crystal	space group	case	method	remark	result
splitting of chemisorbed AlH2I into adsorbed AlH2 and an iodine adatom on Al-terminated Al3Ta(110)	-	-	r2SCAN+rVV10//rev-vdW-DF2	this method puts whole depositions too far uphill	reaction energy for separately adsorbed reactants and products 0.53 eV
MoNiP2	P63/mmc	r2SCAN structure	HSE06	-	average Fermi velocity 5.56 ×10⁵ m/s
Pca2_1 Hf0.5Zr0.5O2 (110) slab in vacuum (8 cation layers)	-	c-axis polarization, alternating hafnium and zirconium planes, HF uptake of 3 per 37 Å² per side	r2SCAN+rVV10	not checked against measurements	layer-averaged cation Bader charge (cation layer 1 from the surface, mean of top and bottom) 2.72 e; layer-averaged cation Bader charge (cation layer 2 from the surface, mean of top and bottom) 2.68 e; layer-averaged cation Bader charge (cation layer 3 from the surface, mean of top and bottom) 2.68 e; layer-averaged cation Bader charge (cation layer 4 from the surface, mean of top and bottom) 2.67 e
gaseous MgH(NHMe)	-	name: hydrido(methylamido)magnesium	CCSD(T)//ωB97X-D3(BJ)	not checked against measurements	ionization energy without geometry relaxation 8.10 eV; AIE 7.81 eV; EA_adiab 0.21 eV; first VDE of the corresponding monoanion 0.72 eV
RuO4 adsorbed on Ru(0001) with an Si precoverage of 11.8 nm⁻²	-	slab area 1.02 × 10⁻¹⁴ cm² per cell	r2SCAN+rVV10//rev-vdW-DF2	the same calculation in rev-vdW-DF2 missed its lab check on clean surfaces; it may split as it lands; the layer has a lower arrangement that the search missed	adsorption energy (negative values indicate binding) -10.04 eV
Ba/Mo co-doped tetragonal ZrO2 (P42/nmc) with 6.25% Ba and 6.25% Mo on the cation sites	-	fully relaxed, single Zr28Ba2Mo2O64 SQS	r2SCAN+rVV10	not checked against measurements; the tetragonal cell is distorted, and is tetragonal only on average	Hill average of the bulk modulus, K_H 178 GPa; G_H 44 GPa
Yb-substituted polar orthorhombic HfO2 with Yb on 6.25% of cation sites and 1.56% of the O sites vacant to compensate it	-	unstressed, a single quasi-random Hf30Yb2O63 supercell, uniform P reversal in which polar and spacer layers trade places	PBEsol	not checked against measurements; another path to the same state is lower	ferroelectric switching energy barrier 95.4 meV per formula unit
ZrO2:Sm (6.25 cat%) in the monoclinic P21/c phase with compensating V_O on 1.56% of sites	-	fully relaxed, single Zr30Sm2O63 SQS	HSE06 on r2SCAN+rVV10 geometries	not checked against measurements; 4f levels left out	HOMO energy relative to the polar Pca2_1 phase, anion-aligned 0.02 eV; conduction band minimum relative to that of the polar Pca21 phase (aligned at the anions) 0.45 eV